Calculated properties

crystal & case & theory & remark & result \\
\hline
alpha-cristobalite SiO2 (101) surface carrying 4.9 × 10¹⁴ single silanols/cm² & band of the antisymmetric C-H stretch of CH3 bonded to O (2 modes per cell) at the reacting site after the step O-H* + Hf(MeCp)2Me(OMe) → O-Hf(MeCp)2(OMe)* + CH4, cell area 1.6 nm² & PBEsol & such values missed their lab check in r2SCAN+rVV10; the product may have lower forms & intensity-weighted average harmonic wavenumber 2999 1/cm \\
baddeleyite-type HfO2 & hydrogen in an interstitial position neighboring zirconium substituting for hafnium (H(i)–Zr(Hf)), charge +1, C1 symmetry, local vibrational mode: the 2nd highest of 2, a bend or wag of H across its bond to O & HSE06 at r²SCAN's lattice & - & harmonic wavenumber ν̃ 983 1/cm \\
corundum (Al2O3) & magnesium substituting for aluminum neighboring carbon substituting for aluminum (Mg(Al)–C(Al)), charge 0, C1 symmetry, local vibrational mode: the highest of 3, mainly a stretch of O-C & RPBE at r²SCAN's lattice & its lab check passed, but had no case like this & harmonic wavenumber ν̃ 1452 1/cm \\
Si & hydrogen in an interstitial position neighboring substitutional gold (H(i)–Au(Si)), charge 0, Cs symmetry, local vibrational mode: the highest of 2, mainly a stretch of Au-H & HSE06 at r²SCAN's lattice & the ground state's spin is unsure & harmonic mode frequency ω (64-site supercell, Brillouin zone sampled at one point) 1564 1/cm \\